Task: estimate the SevenNet-0+D3(BJ) (machine-learned potential) result for Ag1 Ga1 S2 Se2 Zn2 in Cm.
Answer: K_0 62 GPa

Q: What does r2SCAN+D3(BJ) give for S6 Sn2 Zr1 in P-31c?
A: The formation energy per atom is -0.94 eV/atom.

Task: estimate the SevenNet-l3i5 (machine-learned potential) result for perovskite-type Mn4C (+1.2% uniaxial deformation along [001]).
Answer: strain energy per atom 1.475 meV/atom and σ (uniaxial, tension positive) 3.657 GPa

Task: estimate the rev-vdW-DF2 result for Cl2 H5 P1 in Imm2.
Answer: lowest q = 0 optical phonon frequency ν_opt (minus sign if imaginary) 26.27 1/cm

Q: What does PBEsol give for Mg2Cd3S4Se in I-4m2?
A: The elastic-constant Debye temperature T_D is 238.2 K.

Q: What does HSE06 give for low-temperature monoclinic BaBiO3 in P21/c (+3% equibiaxial strain in (001), other strain components zero)?
A: The theoretical E_gap is 0.65 eV.

Q: What does vdW-DF-cx give for Ag1 In5 in Cmmm (+0.8% isotropic strain within the (100) plane)?
A: The density of states N(E) averaged over approximately E_F ± 0.2 eV is 0.436 states/eV per atom.

Task: estimate the PET-MAD-S 1.6 (machine-learned potential) result for Al1 C1 Ti1 W1 in P-6m2 (+0.5% uniaxial deformation along [1-100]).
Answer: volume per atom 13.4 Å^3/atom

Task: estimate the r²SCAN result for In1 Sn1 Ti4 in P-6m2.
Answer: density of states N(E) averaged over approximately E_F ± 0.2 eV 0.945 states/eV per atom

Task: estimate the LDA result for Ge3 Pb1 in P3m1 (remark: doubtful: it includes the strain energy of another functional's geometry).
Answer: formation energy per atom 0.17 eV/atom

Q: What does r²SCAN give for bcc Ag (+3.6% uniaxial deformation along [001]) (remark: doubtful)?
A: The strain energy per atom is -4.497 meV/atom.

Q: What does optB88-vdW give for gamma-GaSe in R3m (+1.5% uniaxial deformation along [11-20])?
A: The conduction-band effective mass is 0.12 m_e.
As measured, unstrained GaSe (phase not stated) has an electron mass of 0.3 m_e (along c, direct-gap conduction band minimum).